{"formula": "hexagonal gallium nitride", "case": "rhodium interstitial defect, charge 0, spin 1/2, about C1 symmetry, nucleus: Ga with 4 N at 1.85 to 1.95 Å, 3.52 Å from the atom with the most spin", "xc": "DFT-HSE06", "remark": "the isotropic part lacks core polarization", "Fermi contact term for ⁶⁹Ga [MHz]": 52.7, "b(⁶⁹Ga) (axial hf term, A∥ = a + 2b) [MHz]": 6.30}